Computed values

[r2SCAN+rVV10] thulium telluride Tm2Te3 (Fddd, No. 70) (remark: 4f levels left out): energy above the ground-state hull = 0.0 meV atom⁻¹, mass density = 7.25 g/cm^3, energy of formation including the spin-orbit interaction = -1.619 eV/atom